Calculated properties

Task: estimate the rev-vdW-DF2 result for the reaction CH3NC(CH3)(O)NCH3* → Me-amd* + O* on Co(0001) (Me-amd: N,N'-dimethylacetamidinate) (remark: this method missed its lab check).
Answer: forward activation barrier from the adsorbed reactant 0.17 eV

Task: estimate the rev-vdW-DF2 result for the bond scission of adsorbed CCHC(O)O that gives CCHCO* and O* on platinum (111) (remark: this method missed its lab check).
Answer: forward activation barrier from the adsorbed reactant 1.28 eV

Q: What does optB88-vdW//rev-vdW-DF2 give for the reaction Ni(CH3CH(CH3)NCHCHNC(CH3)CH3)* → Ni* + CH3CH(CH3)NCHCHNC(CH3)CH3* on Ni/Si-terminated NiSi(010) (axes b < a < c) (remark: the same calculation in rev-vdW-DF2 missed its lab check; only an estimate, as no saddle converged)?
A: The forward activation barrier from the adsorbed reactant is 1.00 eV.

Q: What does rev-vdW-DF2 give for the surface reaction Al(CH3CH(CH2)CH3)(ads) → Al(ads) + CH3CH(CH2)CH3(ads) on NiAl(100) with Al termination (remark: this method missed its lab check; the barrier may be too low, as DFT didn't follow the whole path)?
A: The forward activation barrier from the adsorbed reactant is 0.68 eV.

Q: What does optB88-vdW//rev-vdW-DF2 give for the reaction Ru(tmm)(CO)3* → Ru(CH2C(CH)CH2)(CO)3* + H* on Al-terminated RuAl(100) precovered with 6.2 CH3 per nm² (1.61 nm² cell, tmm: trimethylenemethane) (remark: the same calculation in rev-vdW-DF2 missed its lab check on clean surfaces' barriers; the barrier may be too high, as the path starts above the reactants' lowest state; the barrier may be too low, as DFT didn't follow the whole path)?
A: The forward activation barrier from the adsorbed reactant is 1.82 eV, the ETS relative to the gas-phase reactant is 0.99 eV and the difference in gas-referenced transition-state energy between the covered and clean surfaces (covered − clean) is 1.36 eV.

Q: What does RPBE//rev-vdW-DF2 give for the reaction CH3CH(CH3)OH* → CH3CH(CH2)OH* + H* on Ru(0001) precovered with 5.9 Cl per nm² (1.02 nm² cell)?
A: The forward activation barrier from the adsorbed reactant is 1.06 eV and the difference in gas-referenced transition-state energy between the covered and clean surfaces (covered − clean) is 0.29 eV.

Task: estimate the optB88-vdW//rev-vdW-DF2 result for the reaction IrCl(CO)3* → Ir(CO)3* + Cl* on Al/Ir-terminated IrAl(110) precovered with 15.6 Ir per nm² (1.02 nm² cell) (remark: the same calculation in rev-vdW-DF2 missed its lab check on clean surfaces' barriers; it may split as it lands).
Answer: forward activation barrier from the adsorbed reactant 0.11 eV

Q: What does r2SCAN+rVV10//rev-vdW-DF2 give for the reaction cyclo[CCH2CH2CHCHCH2CH2CH]* → cyclo[CCCH2CH2CHCHCH2CH2]* + H* on Ir(100) (remark: the same calculation in rev-vdW-DF2 missed its lab check)?
A: The forward activation barrier from the adsorbed reactant is 0.08 eV.

Q: What does r2SCAN+rVV10//rev-vdW-DF2 give for *CH3CH2I → *CH3CHI + *H on Mo(110) predosed with chlorine to 8.9 atoms nm⁻² (A = 1.12 nm²) (remark: the same calculation in rev-vdW-DF2 missed its lab check on clean surfaces' barriers; the layer rearranges into a higher form than its reference, and a lower one may exist)?
A: The forward activation barrier from the adsorbed reactant is 1.83 eV, the reverse activation barrier from the separately adsorbed products is 0.55 eV and the ETS relative to the gas-phase reactant is 1.45 eV.

Task: estimate the optB88-vdW//rev-vdW-DF2 result for the reaction SiH3N(CH3)2* → N(CH3)2* + SiH3* on Si-terminated IrSi(011) (axes b < a < c) precovered with 7.6 Cl per nm² (A = 1.57 nm²) (remark: the same calculation in rev-vdW-DF2 missed its lab check on clean surfaces' barriers; it may split as it lands; the layer rearranges into a higher form than its reference, and a lower one may exist).
Answer: forward activation barrier from the adsorbed reactant 2.13 eV

Task: estimate the optB88-vdW//rev-vdW-DF2 result for the reaction Rh(CH2CHCH2)* → Rh* + CH2CHCH2* on Al/Rh-terminated RhAl(110) precovered with 3.0 Cl per nm² (A = 1.01 nm²) (remark: the same calculation in rev-vdW-DF2 missed its lab check on clean surfaces' barriers; the layer rearranges into a higher form than its reference, and a lower one may exist; DFT didn't follow the whole path).
Answer: forward activation barrier from the adsorbed reactant 0.99 eV

Task: estimate the RPBE//rev-vdW-DF2 result for hydrogen atom transfer from adsorbed cyclo[CH2CH2CHCHCH] to the Si/Ti-terminated Ti5Si3(0001) surface to leave adsorbed cyclopentadiene (remark: the program warned about an electronic state).
Answer: forward activation barrier from the adsorbed reactant 0.81 eV